DFT results

Au₄Cr (C2/m, monoclinic), ε_biax = +3% in the (001) plane; PBEsol; first-shell Cr bond distance (max.): 2.919 Å; strain perpendicular to the (001) plane: -3.541 %
C₂CrN₄Nb₄V (Cm, monoclinic), ε_biax = -3% in the (100) plane; r2SCAN; first-shell Cr bond distance (max.): 2.151 Å; strain perpendicular to the (100) plane: 1.992 %
Nb5Cr (Cmmm), -3.6% biaxial strain in the (010) plane; r2SCAN; first-shell Cr bond distance (max.): 2.755 Å; strain perpendicular to the (010) plane: 6.000 %
Cr₂V₃W₇ (Immm, orthorhombic); r2SCAN; first-shell Cr bond distance (max.): 2.647 Å